First-principles data

TM predicts that Rb4CsH5 (space group R-3m) has a me* of 0.56 m₀.
LDA predicts that Sc3In2AlN6 (space group P2/m) (remark: doubtful) has a me* of 0.27 m₀.
HSE06 gives Ru3 Sn1 Ti2 (space group #164) a me* of 0.72 m₀.
PBEsol gives CsRbTe (space group F-43m) a me* of 0.31 m₀.
LDA+U predicts that Sc2ZnHfO6 (space group R3) has a me* of 1.45 m₀.
r2SCAN gives Mg2HgZnS4 (space group P3m1) a me* of 0.22 m₀.
WC gives Al4 Ga1 N5 (space group #87) a me* of 0.45 m₀.
SCAN+rVV10 gives Cl1 K2 O6 Y1 (space group #225) a me* of 0.62 m₀.
r2SCAN gives ScGaAl2N4 (space group Cmmm) a me* of 0.56 m₀.
r2SCAN+rVV10 predicts that As1 Br1 Zn2 (space group #122) has a me* of 0.14 m₀.
LDA predicts that Hf1 O3 Sn1 (space group #160) has a me* of 0.41 m₀.
r2SCAN predicts that As1 Li2 P1 Zn2 (space group #8) (remark: doubtful) has a me* of 0.21 m₀.
TASK gives Cl4 Cs2 In1 Na1 (space group #10) a me* of 0.88 m₀.
HLE17 gives S1 Sb1 Y1 Zn1 (space group #166) a me* of 0.11 m₀.
r2SCAN predicts that Cd2HgSeTe2 (space group Cm) has a me* of 0.05 m₀.
PBEsol predicts that Ba1 F8 Ra3 (space group #221) has a me* of 0.43 m₀.